## RuNiSi₄ [C2/m]
DFT-PBE results
average volume per atom: 14.0 Å3/atom